{"compound": "bare Au(111)", "system": "surface Au atom (bonded to H and 9 Au; 0.1 Å above the adsorbate-free surface's top heavy atom; one of 3 alike) beside the adsorbed product of the step SiH4 → SiH3* + H*, coverage 0.86 per nm²", "method": "r2SCAN+rVV10", "remark": "the real surface's full reconstruction is left out; the product may have lower forms", "Au–H bond length [Å]": 1.89, "min. Au-Au bond distance [Å]": 2.84, "maximum bond distance r_max(Au–Au) [Å]": 3.01}